Simulation summary

* gas-phase dissociative electron attachment e⁻ + Si(iBu)Cl3 → SiCl3⁻ + iBu: CCSD(T)//ωB97X-D3(BJ) (remark: not checked against measurements) thermodynamic energy threshold E<sub>thr</sub> at 0 K 1.02 eV
* amorphous HfO2 with 6.7 F per nm², Cl atom (bonded to Al, and to Hf of the surface) of intact adsorbed AlMe2Cl, coverage 0.84 per nm²: r2SCAN+rVV10 (remark: one small patch, and a learned potential made the glass; the surface is metastable, as it has a lower form) Cl–Al bond length 2.28 angstrom, Cl–Hf(surf) bond length 2.66 angstrom, perpendicular height above the outermost heavy atom of the adsorbate-free substrate -1.1 angstrom
* Mo((CH3)3CN)2(N(CH3)2)2 adsorbed on Mo(110) precovered with 9.1 CO per nm², 1.75 nm² cell: rev-vdW-DF2 (remark: this method missed its lab check on clean surfaces) chemisorption or physisorption energy (negative if bound) -1.23 eV
* diamond cubic Si in Fd-3m, Tc on Si's site, net spin 1 μB at charge 0 and 0 μB at charge -1: HSE (remark: such values missed their lab check) emission FWHM at 0 K for electron capture in charge state 0 0.12 eV, 0 K emission peak width (FWHM) for capture of a VBM hole by the -1 charge state 0.12 eV
* amorphous In-Zn-O with In:Zn = 1:3, Zn atom (bonded to 4 O at 1.97 to 2.00 Å), defect-free, quenched sample 6: r2SCAN with semicore states (remark: such values missed their lab check; a learned potential made the glass) ⁶⁷Zn NQCC (C_Q) 14.7 MHz
* B in place of Ga paired with Sc in place of Ga at the 180° domain wall on (21-30) in wurtzite GaN, an IDB* with a kink every 2½ cells, whose step moves those kinks, charge 0, defect at (0.333, 0.667, 0) and (-0.667, -0.333, 0) of the non-polar parent's cell, one defect per 87 Å² of wall: r2SCAN+rVV10 d<sub>min</sub>(Sc) in the preferred domain 2.04 angstrom, Sc Bader charge in the more stable domain 1.90 e
* adsorbed (CH3)2NNH2 on Ru(0001) bearing 1.3 preadsorbed 1,5-cyclooctadiene (cod) molecules per nm², 1.59 nm² cell, cod: 1,5-cyclooctadiene: rev-vdW-DF2 (remark: this method missed its lab check on clean surfaces; the clean surface's cell may differ in width) adsorption energy difference from the bare surface (positive if weaker) 0.39 eV
* aqueous Si-N bond scission in Si(OH)<sub>3</sub>-NHSi(NH<sub>2</sub>)<sub>3</sub> (a cluster representing silicon nitride) by HF in the presence of H<sub>3</sub>O⁺, 3 further explicit waters, etchant at 1 mol/L, its parts already together, associative path: PBE0-D3(BJ)/SMD//B3LYP-D4 (remark: this method missed its lab check; the change with temperature is unreliable; ωB97M-V's Si-N barriers are far below those from measured etch rates) lg(k/s⁻¹) per bond from Eyring theory at 80 °C and c(preassociated etchant) = 1 mol/L 6.5
* initially bare MgO(100), with O replaced by 2 Cl at 5.7 per nm², recoil ejection of Mg from the surface, kick along the outward normal to the Mg atom, which has 6 Mg-Cl bonds to the surface and lies 1.42 Å below the highest atom, 1.41 nm² cell at 0 K, one trajectory after a recoil of 11.52 eV: r2SCAN molecular dynamics force pulling the Mg atom back toward the surface at 44.86 fs 2.19 eV/Å, force pulling the Mg atom back toward the surface at 55.12 fs 1.46 eV/Å, force pulling the Mg atom back toward the surface at 64.77 fs 1.29 eV/Å, force pulling the Mg atom back toward the surface at 77.98 fs 1.07 eV/Å, force pulling the Mg atom back toward the surface at 93.4 fs 0.67 eV/Å, force pulling the Mg atom back toward the surface at 107.96 fs 0.45 eV/Å
* the transition state of the gas-phase protolysis Ni(CH2CHCH2)Cp + PH3 → Ni(CH2CHCH2)(PH2) + CpH, singlet path: ωB97X-D3(BJ) breaking nickel–carbon bond distance 2.12 angstrom, Mayer bond index of the breaking Ni···C bond 0.71, breaking hydrogen–phosphorus bond distance 1.72 angstrom, Mayer bond index of the breaking H···P bond 0.45, length of the forming Ni–P bond 2.16 angstrom, Mayer bond order of the forming Ni-P bond 0.81
* homogeneous gas reaction SiH<sub>3</sub>N(CH<sub>3</sub>)<sub>2</sub> + F → SiH<sub>2</sub>N(CH<sub>3</sub>)<sub>2</sub> + HF (abstraction by F): r2SCAN-D4//ωB97X-D3(BJ) enthalpy change from reactants to products at 298 K -202.6 kJ mol⁻¹
* amorphous oxide with a metal composition of In:Ga:Zn = 1:3:6, O atom (of a hydroxyl; neighbours Ga at 1.93 Å (which has 4 O), Zn at 2.09 Å (4 O); H at 0.971 Å; 0.97 Å from the defect) at interstitial H (charge +1; as a hydroxyl; nearest metals Ga at 2.5 Å, Zn at 2.6 Å, In at 3.0 Å, Zn at 3.0 Å and Zn at 3.1 Å), 1 eV broadening, energy scale calibrated to ZnO's measured peak: r2SCAN with half a core hole (remark: such values missed their lab check; a learned potential made the glass) O K-edge absorption onset at a cross section of 0.25 Mb 534.09 eV, E<sub>centroid</sub> (O K-edge XAS, 528–548 eV) 539.86 eV, photon energy hν of the single maximum in the O K-edge photoabsorption cross-section 537.3 eV
* OsSi in Pm-3m, No. 221, substrate-free layer, 0.21 nm thick, parallel to the (110) plane, 1 atomic layer, 300 K, current along [001]: RPBE on rescaled r2SCAN geometries (remark: not checked against measurements) ballistic conductance per unit width at E − E<sub>F</sub> = -0.2 eV 4.12 G₀/nm, ballistic conductance per unit width at E − E<sub>F</sub> = -0.1 eV 4.21 G₀/nm, ballistic conductance per unit width at E − E<sub>F</sub> = +0.1 eV 4.41 G₀/nm, ballistic conductance per unit width at E − E<sub>F</sub> = +0.2 eV 4.40 G₀/nm
* amorphous oxide with a metal composition of In:Ga:Zn = 2:3:1, O atom (bonded to 1 In and 2 Ga; 2.91 Å from the defect) at an O vacancy holding two H (charge 0; as two H on metals; the missing O was bonded to 2 In and 2 Ga; nearest metals Ga at 2.2 Å, In at 2.3 Å, In at 2.4 Å, Ga at 2.5 Å and In at 3.4 Å): LAK on r2SCAN geometries (remark: such values missed their lab check; a learned potential made the glass) oxygen-17 quadrupolar coupling C_Q 5.19 MHz
* a-InGaZnO<sub>4</sub>, In atom (bonded to 6 O; to 5 O without the defect; 3.49 Å from the defect) at an O vacancy with one H 2.7 Å away (charge -1; as H on metal; the missing O was bonded to 1 In and 2 Zn; the metals nearest to the vacant site are Zn at 1.2 Å, Zn at 1.8 Å, In at 2.3 Å, Ga at 2.9 Å and Ga at 2.9 Å): r²SCAN (remark: such values missed their lab check, which had only other elements; a learned potential made the glass; metals trap two of the electrons, and in HSE06 such forms are almost never as stable as charge +1) ¹¹⁵In NMR quadrupolar coupling parameter C_Q -320 MHz, EFG asymmetry parameter η 0.40
* zincblende AlAs in F-43m, No. 216, vacant As site next to a C-on-As substitution, charge 0, Cs symmetry, local vibrational mode: the 10th highest of 11 found about its light atoms, mostly of atoms other than the defect's C, in a phonon gap: r²SCAN (remark: the defect has a further local mode, which wasn't calculated) kinetic energy distribution (KED) fraction for the most strongly contributing of 3 Al atoms located 2.04 Å from the defect C 0.21, kinetic energy distribution (KED) fraction for the 2nd most contributing of 3 Al atoms located 2.04 Å from the defect C 0.20, fraction of the mode's kinetic energy localized on the defect's C atom 0.10, kinetic energy distribution (KED) fraction for the 3rd most contributing of 3 Al atoms located 2.04 Å from the defect C 0.09, fractional contribution of a nearby arsenic atom to the kinetic energy of the mode (greater of 2 such contributions) 0.07, mode kinetic energy fraction on the smaller contributor of 2 nearby As atoms 0.07
* pyridine adsorbed on α-cristobalite SiO2(101) with 4.9 Si-H per nm², coverage 0.61 per nm², intact: ωB97M-V//r2SCAN+rVV10 (remark: not checked against measurements) E<sub>slab</sub>+ads − E<sub>slab</sub> − E<sub>ads</sub>,free -0.40 eV
* HfSiO4 in I41/amd, B on Si's site next to interstitial H, charge -1, spin 1/2, about C1 symmetry, nucleus: O with 1 Si at 1.65 Å and 2 Hf at 2.08 to 2.26 Å, 2.79 Å from the atom with the most spin: HSE (remark: this charge is never the stable one) ¹⁷O A-tensor eigenvalue of smallest magnitude -39.0 MHz, intermediate-magnitude principal value of the ¹⁷O hyperfine tensor -39.1 MHz, principal component of A(¹⁷O) with the largest absolute value -60.8 MHz, core correction A<sub>1c</sub> to the ¹⁷O Fermi-contact hyperfine coupling 5.06 MHz
* InAl3As4 in P-43m, interstitial Cr, an ordered alloy: DD-RSH-CAM (remark: a lower state may be missing; a less sure level; less sure for a partly filled d or f shell; a charge may not be stable; this method missed its lab check) (2+/+) thermodynamic transition level above the valence band edge 0.20 eV, (2+/+) thermodynamic transition level below the conduction band edge 2.06 eV
* antipolar Pbca phase of Hf<sub>0.5</sub>Zr<sub>0.5</sub>O<sub>2</sub> with Sc and Mo substituted on 12.5% and 6.25% of the cation sites, respectively, stress-free, one quasi-random Hf13Zr13Sc4Mo2O64 cell: r2SCAN+rVV10 volume per cation 32.97 Å^3
* ordered ZnSe<sub>0.25</sub>S<sub>0.75</sub> in P-43m, No. 215, interstitial Pt, an ordered alloy: r2SCAN with HSE06 band edges (remark: a lower state may be missing) most positive stable charge state 2 e, minimum stable charge q<sub>min</sub> 0.00 e
* atomic H adsorbed on Al/Ni-terminated NiAl(110) precovered with 3.0 Me-amd per nm², 1.64 nm² cell, Me-amd: N,N'-dimethylacetamidinate: optB88-vdW//rev-vdW-DF2 (remark: the same calculation in rev-vdW-DF2 missed its lab check on clean surfaces) formation energy relative to H<sub>2</sub>(g) -0.37 eV
* P21/c monoclinic HfO<sub>2</sub> in which S occupies 1.56% of the anion sites, stress-free, Hf32O63S cell: GGA-PBEsol (remark: not checked against measurements) smallest pseudocubic lattice constant 5.102 angstrom, b<sub>pc</sub> (a<sub>pc</sub> ≤ b<sub>pc</sub> ≤ c<sub>pc</sub>) 5.211 angstrom, longest pseudocubic lattice constant 5.243 angstrom
* amorphous Ga-Zn-O with Ga:Zn = 2:1, O atom (bonded to 2 Ga and 1 Zn at 1.81 to 1.95 Å) (the lower in coupling of 2 such), defect-free, quenched sample 7: LAK on r2SCAN geometries (remark: such values missed their lab check; a learned potential made the glass) oxygen-17 quadrupolar coupling C_Q 4.38 MHz
* Rh(CH<sub>2</sub>CHCH<sub>2</sub>)(CO)<sub>2</sub>* → Rh(CH<sub>2</sub>CHCH)(CO)<sub>2</sub>* + H* on Rh(111): harmonic transition-state theory on rev-vdW-DF2 (remark: this method missed its lab check on barriers; a ligand is bound by another atom than usual) log10 of the reverse reaction rate per site in s⁻¹ at unit coverages and 300 °C 5.5
* alpha-GaN, vacant Ga site next to a Fe-on-Ga substitution, net spin 5 μB at charge -1 and 6 μB at charge -2: HISS (remark: may be a broken-symmetry spin state; the spin is unsure; the carrier's state changes on the way, so the curve is extrapolated; such barriers missed their lab check, and real ones can be far lower) electron capture barrier from Marcus theory (initial charge state -1) 0.75 eV
* Si0.5Ge0.5(100)-(2×1), with one Cl on each dimer atom, C atom (in CH3; bonded to 3 H, and to Ge of the surface) of reacted AlMe2(OiPr) (split into C4H10AlClO (with Cl from the slab, with no bond to the surface) and CH3 (on Ge)), coverage 0.82 per nm²: r2SCAN ΔSCF on r2SCAN+rVV10 geometries (remark: its lab check passed, but had no case like this; one random arrangement of the alloy; other products may be lower) binding energy E<sub>b</sub> of the carbon 1s level with respect to the vacuum level of the surface without adsorbates (calibrated to one measured line) 289.51 eV
* amorphous In-Ga-O with In:Ga = 1:2, O atom (bonded to 1 In and 2 Ga at 1.85 to 2.18 Å), defect-free, quenched sample 6: LAK on r2SCAN geometries (remark: such values missed their lab check; a learned potential made the glass) oxygen-17 quadrupolar coupling C_Q 4.02 MHz
* non-crystalline Si<sub>3</sub>N<sub>4</sub> with surface concentrations [NH<sub>2</sub>] = 4.3 nm⁻² and [NH] = 4.3 nm⁻², etch step (*N)2(*NH)Si(NH2) + HF(g) + NH3(g) → (*N)(*NH)SiF(NH2) + *NH + NH3(g) (HF breaking the Si-N back bond (to *N), with NH3 as the proton's relay), at the Si that starts bonded to N at 1.71, N at 1.71, N at 1.81 and N at 1.85 Å, whose 1.81 Å bond breaks, 1.16 nm² cell: RPBE//r2SCAN+rVV10 (remark: not checked against measurements; a better way to the gas may need less; its edge-sharing tetrahedra may be unusually reactive; one patch of a glass that a learned potential made; one site of one small amorphous model; the surface is metastable, as it has a lower form) E<sub>des</sub> of the gaseous product 0.17 eV
* Ga-site vacancy close to the interface of SiO<sub>2</sub> on the polar Al<sub>0.25</sub>Ga<sub>0.75</sub>N faces, 3.9 Å into the Al0.25Ga0.75N from interface 2, the N face, (000-1), of Al0.25Ga0.75N against SiO2, at a site bonded to 4 N: HSE (remark: one site in one model) net magnetic moment (spin only) in charge state 0 3 μ_B, d<sub>min</sub>(N–N) across the vacancy, q = 0 3.27 angstrom, largest Hirshfeld-projected spin on any one atom, an N atom, charge state 0 0.74 μ_B
* amorphous oxide with a metal composition of In:Ga:Zn = 2:1:2, O atom (bonded to 1 In, 1 Ga and 2 Zn; to 1 Ga and 2 Zn without the defect; 2.78 Å from the defect) at an O vacancy (charge +2; the missing O was bonded to 2 In, 1 Ga and 1 Zn; nearest metals Ga at 2.1 Å, Zn at 2.4 Å, In at 2.4 Å, In at 2.7 Å and Ga at 3.0 Å): LAK on r2SCAN geometries (remark: such values missed their lab check; a learned potential made the glass; includes a lasting rearrangement of the glass) oxygen-17 quadrupolar coupling C_Q 2.83 MHz
* interfacial diffusion of S at the Rh(111)/TaN(0001) coincidence interface with N-terminated WC-type TaN, matched at 16:13 surface cells, rotated by 13.9°, TaN strained by 1.5% and 1.5%: r²SCAN (remark: this method missed its lab check; an idealized interface) relative stability of substitutional S (energy above the lowest-energy S state there) 0.00 eV, energy difference between the substitutional S–vacancy pair on Rh sites and the most stable state of S there 0.05 eV